Calculated properties

| Formula | System | Theory | H-I distance (bond that the reaction forms) [Å] | H-I Mayer bond order (bond that the reaction forms) |
|---|---|---|---|---|
| reactant complex of the gas-phase protolysis CuI + (CH3)3CNH2 → Cu((CH3)3CNH) + HI | singlet spin state | ωB97X-D3(BJ) | 4.80 | 0.00 |